First-principles data

unsupported (101) nanosheet comprising 6 cationic layers of t-HfO2 (P42/nmc), indexed on a 3.6 × 3.6 × 5.2 Å cell, bare, doped with 1 Al for Hf and 1 interstitial H per 45 Å² cell, dopants in the second cation layer | r2SCAN+rVV10 (remark: not checked against measurements; the doped film is only metastable) | effective coordination number averaged over Al sites: 4.6 | average length of the bonds formed by aluminum: 1.850 Å | average Bader charge of Al: 2.50 e | minimum separation d_min between aluminum and hydrogen atoms: 2.15 Å | change in bond vectors far from the dopant atoms (mean): 0.03 Å
substrate-free ZrO2 film with a thickness of 6 cation layers, cut parallel to the (001) plane of the polar Pca21 crystal, polar axis c, 1×2 cell, with 2 × (OH⁻ added on the positive face and H⁺ added on the negative face), doped with 2 Al for Zr and 1 O vacancy per 53 Å² cell, dopants in the outermost cation layer at the polarization's negative face | r2SCAN+rVV10 (remark: not checked against measurements; includes a lasting rearrangement of the host) | effective coordination number averaged over Al sites: 3.95 | average length of the bonds formed by aluminum: 1.770 Å | average Bader charge of Al: 2.48 e | d_min(Al–Al): 2.71 Å | nearest oxygen vacancy–aluminum distance: 3.26 Å | change in bond vectors far from the dopant atoms (mean): 0.01 Å